DFT results

| Formula | Symmetry | System | Method | Result |
|---|---|---|---|---|
| SrNaAt$_3$ | No. 194 | under 3 GPa | GAM | volume 46.1 Å³ per atom |
| PdV | No. 123 | - | WC | density of states within about 0.2 eV of the Fermi level 0.949 states/eV per atom; mean Fermi velocity 3.855 10⁵ m/s; Drude plasma energy (mean over directions) 5.542 eV; Drude plasma energy (in the basal plane) 5.557 eV; Drude plasma energy (along c) 5.511 eV; resistivity times mean free path, ρλ (mean over directions) 7.223 10⁻¹⁶ Ω m² |
| B$_2$PAs | No. 115 | under 8 GPa | HLE17 | calculated smallest direct gap 2.037 eV |
| Pd$_4$In$_3$Ca | No. 229 | - | LDA | volume 17.3 Å³ per atom |